DFT results

Calculations on ScHfTaO6 (P42nm) with DFT (PBEsol) yield a lowest optical phonon at the zone centre (negative if imaginary) of 61.21 cm⁻¹.

With DFT (PBEsol), we obtain for CuTe2Ti6 (P-62m, No. 189) a lowest optical phonon at the zone centre (negative if imaginary) of 99.96 cm⁻¹.

Calculations on SrCo2N2 (I4/mcm) with MACE-MPA-0 (machine-learned potential) yield a lowest optical phonon at the zone centre (negative if imaginary) of 53.65 cm⁻¹.

Calculations on AlAuS2 (P2/c, No. 13) with PET-MAD-S 1.6 (machine-learned potential) yield a lowest optical phonon at the zone centre (negative if imaginary) of 52.69 cm⁻¹.

Calculations on TaRh6Pt5 (Cmmm) with MACE-MPA-0 (machine-learned potential) yield a lowest optical phonon at the zone centre (negative if imaginary) of 88.28 cm⁻¹.

Calculations on AgInSr3 (Cmcm, No. 63) with PET-MAD-S 1.6 (machine-learned potential) yield a lowest optical phonon at the zone centre (negative if imaginary) of 33.98 cm⁻¹.

Calculations on TaCo2Al5 (I4/mmm) with EAM (force field) (remark: doubtful: it relaxed to a cell whose proportions differ from the given one's by over 8%) yield a lowest optical phonon at the zone centre (negative if imaginary) of 92.22 cm⁻¹.

Calculations on CsRbTe3 (Cmc21, No. 36) with PET-OMat-S (machine-learned potential) yield a lowest optical phonon at the zone centre (negative if imaginary) of 29.86 cm⁻¹.

With DFT (PBEsol), we obtain for AlNbO7Sc2 (Cm, No. 8) a lowest optical phonon at the zone centre (negative if imaginary) of 88.33 cm⁻¹.

Calculations on Ir2BiO6 (P-31m) with DFT (PBEsol) (remark: not the ground state) yield a lowest optical phonon at the zone centre (negative if imaginary) of 67.68 cm⁻¹.

Calculations on As2Ba2Pt (C2/m, No. 12) with PET-OMat-S (machine-learned potential) yield a lowest optical phonon at the zone centre (negative if imaginary) of 45.00 cm⁻¹.

With DFT (PBEsol), we obtain for TiVMoPt (F-43m) a lowest optical phonon at the zone centre (negative if imaginary) of 159.9 cm⁻¹.

Calculations on PtAg3 (I4/mmm) with EAM (force field) yield a lowest optical phonon at the zone centre (negative if imaginary) of 111.7 cm⁻¹.

Calculations on CaCuScSe3 (P21/m, No. 11) with MACE-MPA-0 (machine-learned potential) yield a lowest optical phonon at the zone centre (negative if imaginary) of 55.22 cm⁻¹.

Calculations on CuPt2Y (I4/mmm, No. 139) with MACE-MPA-0 (machine-learned potential) yield a lowest optical phonon at the zone centre (negative if imaginary) of 84.55 cm⁻¹.

With SevenNet-0 (machine-learned potential), we obtain for CoCu3Ni3 (R3m, No. 160) a lowest optical phonon at the zone centre (negative if imaginary) of 45.39 cm⁻¹.